The etch step *Pt + *OH + HCl(g) → *Pt-Cl + H2O(g) (HCl turning OH into H2O; once the site has reacted with 1 HCl) on Pt(111) with 0.25 ML O in fcc hollow sites (2×2) (1.07 nm² cell) was studied in RPBE//r2SCAN+rVV10 (remark: not checked against measurements; its electronic state is in doubt; no saddle was found; the barrier from the intact adsorbed state is unknown), where its largest cumulative energy rise from any state to a later one on the reaction and desorption pathway equals 0.13 eV.
Within r2SCAN+rVV10, the reaction N-H* + [Cu(iPr-amd)]2 → N-Cu2(iPr-amd)* + HiPr-amd (first ligand exchange; iPr-amd = N,N'-diisopropylacetamidinato) on β-Si3N4(0001) terminated with 6.0 NH2 and 6.0 NH groups per nm² (1.50 nm² cell) (remark: this method missed its lab check on barriers) is found to have an overall barrier E_b (biggest climb from any state to a downstream state, up to and including desorption) of 1.79 eV.
Within r2SCAN+rVV10 on rescaled rev-vdW-DF2 geometries, outward diffusion of boron at the Al-terminated γ-TiAl(110) surface (indices of the four-atom cell, 1.5 B atoms/nm², from its most stable site up to 2.15 Å deep to that on the surface) (remark: not checked against measurements; the slab may have a lower magnetic state) is found to have an effective barrier for the overall process, ZPE not included of 1.89 eV.
Within RPBE on rescaled rev-vdW-DF2 geometries, outward hopping of F atoms at the Ti5Si3(0001) surface with Si/Ti termination (the most weakly bound atom of an adsorbed layer of 4.2 F atoms/nm² (2 per cell), with the others left on the surface, from its most stable site 2.15 to 4.3 Å deep to that up to 2.15 Å deep) (remark: not checked against measurements) is found to have an effective barrier for the overall process, ZPE not included of 2.02 eV.
Within BEEF-vdW on rescaled rev-vdW-DF2 geometries, carbon out-diffusion at the Si-terminated MnP-type RhSi(011) surface (axes b < a < c, 1.3 C atoms/nm², from its most stable site up to 2.15 Å deep to that on the surface) (remark: not checked against measurements; a lower route may have been missed) is found to have an effective barrier for the overall process, ZPE not included of 0.53 eV.
Within rev-vdW-DF2, outward N diffusion at the Mo/Si-terminated (110) facet of tetragonal MoSi2 (the most weakly bound atom of an adsorbed layer of 9.3 N atoms/nm² (5 per cell), with the others left on the surface, from its most stable site up to 2.15 Å deep to that on the surface) (remark: not checked against measurements; the layer reconstructs the surface, and other reconstructions may be lower; a whole plane shifted sideways, so it may depend on the slab's size) is found to have an effective barrier for the overall process, ZPE not included of 1.78 eV, a ΔE_ZPE (transition state minus initial state) of -0.03 eV and a pre-exponential factor at 300 °C of 8.9e+12 s⁻¹.
out-diffusion of fluorine at the stepped (211) surface of rhodium (the most weakly bound atom of an adsorbed layer of 5.6 F atoms/nm² (4 per cell), with the others left on the surface, from its most stable site up to 2.15 Å deep to that on the surface) was studied in rev-vdW-DF2 (remark: not checked against measurements; metastable, as a structure with a displaced host atom lies lower; the saddle leads to a state with a displaced host atom), where its effective barrier for the overall process, ZPE not included equals 0.00 eV, its ΔE_ZPE (transition state minus initial state) equals -0.03 eV and its pre-exponential factor at 300 °C equals 7.6e+12 s⁻¹.
inward diffusion of N at the Ni/Si-terminated NiSi(010) surface (axes b < a < c, the most weakly bound atom of an adsorbed layer of 5.2 N atoms/nm² (3 per cell), with the others left on the surface, from its most stable site on the surface to that up to 2.15 Å deep) was studied in r2SCAN+rVV10 on rescaled rev-vdW-DF2 geometries (remark: not checked against measurements), where its effective barrier for the overall process, ZPE not included equals 2.66 eV.
Within r2SCAN+rVV10, the ligand transfer F* + AlCl(CH3)2 → Cl* + AlF(CH3)2, which hands Cl to a top Ga atom (originally bonded to 3 F and 2 O) on fluorinated β-Ga2O3(010), with 11.6 F per nm² (1.37 nm² cell) (remark: this method missed its lab check on barriers; a higher saddle may lie on the way; a lower path may exist; a more strongly bound state lies off this path; the ligand ends on another atom; the surface is metastable, as it has a lower form) is found to have a largest cumulative energy rise from any state to a later one on the reaction and desorption pathway of 1.87 eV.
The ligand transfer F* + SiCl4 → Cl* + SiFCl3, which hands Cl to a top Zr atom (originally bonded to 6 F; already with 2 Cl in place of as many F) on β-ZrF4 (100) surface (1.54 nm² cell) was studied in HSE06-D3(BJ)//r2SCAN+rVV10 (remark: r2SCAN+rVV10 missed its lab check on barriers; includes a rearrangement after desorption), where its largest cumulative energy rise from any state to a later one on the reaction and desorption pathway equals 1.68 eV.
Within rev-vdW-DF2, F diffusion toward the bulk at the Ti(0001) surface (1.9 F atoms/nm², from its most stable site on the surface to that up to 2.15 Å deep) (remark: not checked against measurements; magnetic, but relaxed without spin) is found to have an effective barrier for the overall process, ZPE not included of 2.71 eV, a ΔE_ZPE (transition state minus initial state) of -0.01 eV and a pre-exponential factor at 300 °C of 5e+12 s⁻¹.
The ligand transfer F* + CF3COOH → CF3COO* + HF, which hands CF3COO to a top Zn atom (originally bonded to 4 F and 1 O) on fluorinated wurtzite ZnO(10-10) with 11.9 F/nm² (1.34 nm² cell) was studied in rev-vdW-DF2//r2SCAN+rVV10 (remark: r2SCAN+rVV10 missed its lab check on barriers; a lower path may exist; the barrier may be largely the molecule's release from another site; the product has a lower form; the saddle may be that of another motion; the surface is metastable, as it has a lower form), where its largest cumulative energy rise from any state to a later one on the reaction and desorption pathway equals 0.76 eV.
Within r2SCAN+rVV10 on rescaled rev-vdW-DF2 geometries, F diffusion into the Si-terminated ZrSi2(021) surface (axes c < a < b, the most weakly bound atom of an adsorbed layer of 4.9 F atoms/nm² (3 per cell), with the others left on the surface, from its most stable site on the surface to that up to 2.58 Å deep) (remark: not checked against measurements; the saddle leads to a state with another adatom moved) is found to have an effective barrier for the overall process, ZPE not included of 3.59 eV.
S diffusing outward at the Pd(111) surface (1.7 S atoms/nm², from its most stable site 2.15 to 4.3 Å deep to that up to 2.15 Å deep) was studied in r2SCAN+rVV10 on rescaled rev-vdW-DF2 geometries (remark: not checked against measurements; the saddle leads to a state with a displaced host atom), where its effective barrier for the overall process, ZPE not included equals 0.78 eV.
The etch step *NiCl + *Cl → NiCl2(g) (the Ni is an adatom, and takes Cl from the terrace) on Ni(111) with 4.8 Cl per nm² on its terrace (0.83 nm² cell) was studied in rev-vdW-DF2//r2SCAN+rVV10 (remark: not checked against measurements; another form of the site takes a further ligand with no barrier; the open-shell product is less sure; the saddle may be that of another motion), where its largest cumulative energy rise from any state to a later one on the reaction and desorption pathway equals 2.78 eV.
Within rev-vdW-DF2//r2SCAN+rVV10, the etch step *Al + *OH + HF(g) + NH3(g) → *Al-F + H2O(g) + NH3(g) (HF turning OH into H2O, with NH3 as the proton's relay) on hydroxyl-covered α-phase Al2O3(1-102), terminal OH 4.1 nm⁻², bridging OH 4.1 nm⁻² (1.22 nm² cell) (remark: not checked against measurements; a barrierless path may exist; a better way to the gas may need less; a higher saddle may lie on the way; the saddle covers only a later part of the step) is found to have a max(E_later − E_earlier) over all pairs of states on the reaction pathway, desorption included of 2.58 eV.